Calculated properties

* Cr2VO5 [Cc], transition: Curie: PBE force theorem, mean field mean-field Curie temperature by the force theorem 425 K
* HfMnP [Pnma], transition: Curie: PBE force theorem, mean field mean-field Curie temperature by the force theorem 860 K